Calculated properties

PH4F (P4/nmm, tetragonal) | r2SCAN+D4 | E_form -0.50 eV atom⁻¹
ThOTe (P4/nmm, tetragonal) | r2SCAN+rVV10 | mass density 9.58 g/cm3 | decomposition energy ΔE_d (compound minus competing phases) -97 meV atom⁻¹ | cohesive energy E_c 6.84 eV atom⁻¹ [observed: density 9.72 g/cm³ (PbFCl type, X-ray density, X-ray diffraction)]
InScNa2Br6 (C2/m, monoclinic) | hybrid DFT (HSE06) | computed E_g 2.48 eV
AgSc5Li2 (P-6m2, hexagonal) | DFT (PBE) | net spin moment 0.00 μB per atom